When ordered PbS0.25Te0.75 in #166 (-1.5% biaxial strain in the (0001) plane) is calculated with GFN1-xTB (tight binding), the volume is 27.9 Å³ per atom.

We ran GFN1-xTB (tight binding) on Pb3Se3SnTe in #38 and found that its shear modulus (Hill average) is 44.59 GPa, its Young's modulus (Hill average) is 114.6 GPa, its Poisson's ratio (Hill average) is 0.285, its longitudinal speed of sound in a polycrystal is 4.090 km/s, its transverse speed of sound in a polycrystal is 2.244 km/s and its elastic Debye temperature is 251.7 K.

We ran mBEEF on O6Pd2Ti in #162 (remark: doubtful) and found that its hole mass (harmonic mean over directions) is 1.260 m_e.

We ran PET-OMat-S (machine-learned potential) on Cr2Ge2NbZr in #99 and found that its formation energy is -0.37 eV per atom.

When Nb2Rh2GaBi in I-42d is calculated with HSE06 hybrid DFT, the elastic Debye temperature is 330.7 K.

When ordered TiSe0.5S0.5 in #164 is calculated with HSE06 hybrid DFT, the theoretical band gap is 0.00 eV.

We ran HLE17 on CsZnIrCl6 in P312 (remark: doubtful) and found that its hole mass (harmonic mean over directions) is 4.031 m_e.

When Ag2CeN2 in P-3m1 is calculated with TM, the volume is 14.8 Å³ per atom.